Q: What does TASK give for O interstitial near the o-Hf0.5Zr0.5O2(100)/a-SiO2 interface (0.1 Å into the orthorhombic Hf0.5Zr0.5O2 from interface 1, bonded to 2 Hf + 1 Zr at charge +1, bonded to 1 Hf + 1 Si + 1 Zr at charge -2) (remark: one site in one model; the defect moves or rebonds away from this site; the same calculation in HSE06 missed its lab check)?
A: The transition level above valence band of orthorhombic Hf0.5Zr0.5O2 (+1/0) is 1.34 eV and the transition level above valence band of orthorhombic Hf0.5Zr0.5O2 (0/-2) is 1.14 eV.